CsLiInCl5 (P4/nmm, #129) by r2SCAN+rVV10 => density ρ 3.56 g/cm3, formation energy ΔE_cp relative to the most competing phases 119 meV per atom, cohesive energy of the solid 3.24 eV per atom